First-principles data

SiO2 on Si0.75Ge0.25(001) with the in-plane lattice parameter of the Si0.75Ge0.25 fixed to that of Si, Si dangling bond (backed by two Si and one Ge, a model of the Pb1 centre) near the interface, 1.0 Å into the Si0.75Ge0.25 from interface 1, total charge 0, reaction: Si-F + H2O → Si-OH + HF by DFT (r2SCAN) (remark: one path at one site in one model; not checked against measurements) -> reaction energy 0.39 eV
lone Ir ad-atom on Zr(0001) by transition-state theory on PBEsol (remark: the same calculation in r2SCAN+rVV10 missed its lab check on barriers; the adatom is metastable, as it's lower once it enters or rearranges the surface; probably depends on the cell's size; the prefactor is assumed, and may be tenfold off) -> exchange rate per path with a surface atom at 25 °C 0.00046 s⁻¹, exchange rate per path with a surface atom at 100 °C 0.67 s⁻¹, exchange rate per path with a surface atom at 250 °C 2700 s⁻¹, exchange rate per path with a surface atom at 400 °C 270000 s⁻¹
Si(001)-(2×1)-H surface with the in-plane lattice strained −3.0% from its unstrained value, reaction H* + H* → H2(g) (recombinative desorption; both atoms leave one Si atom) with both atoms from the first of two neighbouring top atoms that aren't dimerised (SiH-H and SiH-H), surface supercell of 2.22 nm² by rev-vdW-DF2//r2SCAN+rVV10 (remark: r2SCAN+rVV10 missed its lab check on barriers) -> ΔE‡ (largest minimum-to-saddle-point energy rise) 1.84 eV, barrier of the reverse reaction, largest rise from a local minimum to a saddle point 0.48 eV
cubic Y2O3, Si_{Y}-Al_{Y}, charge -1, on the Y site with 6 O at 2.28 Å and the Y site with 6 O at 2.25 to 2.33 Å, atom: Al with 4 O at 1.79 to 1.88 Å, part of the defect by HSE06 ΔSCF on r2SCAN geometries (remark: such values missed their lab check, which had only other elements) -> Al 2p core-level binding energy shift relative to substitutional Al on the Y site in charge state 0 -0.72 eV
tetragonal (P4mm) PbTiO3(001) sandwiched between NbO2-terminated SrNbO3(001) electrodes under short-circuit conditions, 17 cation planes thick, ending in PbO, cubic perovskite SrNbO3 strained to fit the film, started as one domain, polarity named as it started by RPBE on r2SCAN+rVV10 geometries (remark: the same calculation in HSE06 missed its lab check; the film split into two opposed domains, so its polarization and field are only means; the relaxation didn't fully converge; sensitive to the k-mesh; sensitive to spin; carriers spilled into the film in r2SCAN+rVV10, so barriers and fields reflect a pinned band edge, not the interface; rough, as the potential in the film isn't linear) -> electron barrier Φe at the interface with negative bound polarization charge -0.53 eV, electron barrier Φe at the interface with positive bound polarization charge -0.68 eV, p-type SBH (polarization away from the interface) 2.13 eV, p-type Schottky barrier with polarisation pointing towards the interface 2.29 eV
amorphous HfO2 bearing 6.7 fluorine atoms per square nanometer, Cl atom (in Cl5Si2; bonded to Si; one of 4 alike) of reacted Si2Cl6 (split into Cl5FSi2 (with F from the slab, on Hf) and Cl (on Hf)), 0.84 nm⁻² coverage by r2SCAN on r2SCAN+rVV10 geometries (remark: one small patch, and a learned potential made the glass; the surface is metastable, as it has a lower form; other products may be lower) -> Bader atomic charge q(Cl) in the electronic ground state -0.72 e, QTAIM charge of Cl in the presence of the core hole, including the hole's charge 0.02 e, Bader electrons gained by the adsorbate upon core-hole creation (overestimates the charge transfer) 0.08, CLS_max − CLS_min for Cl 2p3/2 over like atoms (initial state) 0.19 eV
a-InGaZnO4 (cooling rate 3 K/ps), Zn atom (bonded to 4 O at 1.91 to 2.07 Å), pristine, quenched model 6 by DFT (r2SCAN) (remark: such values missed their lab check; a learned potential made the glass) -> ⁶⁷Zn quadrupolar coupling constant C_Q -23.9 MHz, electric field gradient asymmetry parameter 0.46
MoN [Pnma], interstitial Cd by RPBE on r2SCAN geometries (remark: not checked against measurements; the perfect host can distort, which makes this less sure; it pushes an atom of Mo off its site) -> dissolution energy of Cd, referenced to bulk Cd 10.35 eV
adsorbed SiH3SiH2 on the silicon-terminated (110) surface of Mo3Si already bearing 3.7 PF3 per square nanometer, A = 1.35 nm² by rev-vdW-DF2 (remark: the layer rearranges into a higher form than its reference, and a lower one may exist) -> nearest-neighbour distance from adsorbate Si to surface Si 2.33 Å, shortest Si–Mo bond length between adsorbate and surface 2.50 Å, shortest H–Mo bond length between adsorbate and surface 1.83 Å, d_max(Si-H) within the adsorbate 1.69 Å, internal Si-Si bond length of the adsorbate 2.61 Å
SiGe:Zn (F-43m, [Zn] = 1.5×10²¹ cm⁻³, 6.25% of the Si sublattice), non-SOC calculation, ordered alloy host at its undoped r2SCAN lattice constants, periodic neutral impurity array by DFT (r2SCAN) (remark: not checked against measurements) -> change in VBM energy due to doping, with the host atom cores as reference 0.395 eV, retained spectral weight at the valence band maximum (VBM) 82 %, Zn contribution to the valence band maximum 7.3 %, ΔE_CBM (doped minus undoped, host cores aligned) 0.168 eV, remaining spectral weight at the bottom of the conduction band 97 %, Zn share of the CB edge 1.8 %
amorphous In-Ga-Zn oxide (In:Ga:Zn = 3:2:1), O atom (bonded to 1 In, 1 Ga and 2 Zn; to 1 Ga and 2 Zn without the defect; 2.47 Å from the defect) at an O vacancy holding two H (charge 0; as two H on metals; the missing O was bonded to 2 In, 1 Ga and 1 Zn; nearest metals Zn at 1.7 Å, Ga at 2.0 Å, In at 2.8 Å, In at 2.8 Å and In at 3.2 Å) by DFT (r2SCAN) (remark: not checked against measurements; a learned potential made the glass; includes a lasting rearrangement of the glass; with the core hole its sign may differ) -> initial-state O 1s core-level binding energy shift relative to the O average in the defect-free film -0.01 eV, initial-state chemical shift of the O 1s XPS binding energy from the same atom's defect-free value -0.02 eV
reaction Rh(acac)(cod)* + O* → Rh(cod)* + CH3C(O)2CHC(CH3)O* on Rh(211) precovered with 7.9 O per nm², 1.78 nm² cell, acac: acetylacetonate, cod: 1,5-cyclooctadiene by optB88-vdW//rev-vdW-DF2 (remark: the same calculation in rev-vdW-DF2 missed its lab check on clean surfaces' barriers; the layer rearranges into a higher form than its reference, and a lower one may exist; the clean surface's value is doubtful; the clean surface was searched harder than the layer; only an estimate, as no saddle converged; it binds differently on the clean surface; the clean surface's cell may differ in width) -> ΔEa,app (covered − clean), with gas-phase reference states 2.45 eV
Al3Zr [I4/mmm], free-standing 0.62 nm diameter [100] nanowire, D023 structure, 7 atoms per repeat, as Al5Zr2 by PBEsol on rescaled r2SCAN geometries (remark: not checked against measurements) -> energy ΔE above the bulk crystal at T = 0 K with Zr metal as the reservoir for atoms in excess of stoichiometry 1.480 eV/atom, excess energy normalised by nominal surface area (T = 0 K, extra atoms referred to zirconium metal) 2.14 J m⁻²
lone S ad-atom directly on RuAl(110), with no layer in between by rev-vdW-DF2 (remark: not checked against measurements) -> Eb of the adatom relative to the free atom (negative = bound) -5.375 eV
amorphous In-Zn oxide (In:Zn = 1:5), Zn atom (bonded to 3 O at 1.86 to 1.94 Å), defect-free, quenched sample 4 by HSE06 on r2SCAN geometries (remark: such values missed their lab check; a learned potential made the glass) -> ⁶⁷Zn quadrupolar coupling constant C_Q 53.3 MHz
α-quartz SiO2, V_{O}-Zr_{Si}, net magnetization 0 μB (q = +2), 1 μB (q = +1), metastable geometry for q = +2 by hybrid DFT (HSE06) (remark: one charge is never the lowest (negative U); one vibration describes it poorly; such barriers missed their lab check, and real ones can be far lower) -> classical h⁺ capture barrier (CCD curve crossing, q_initial = +1) 0.03 eV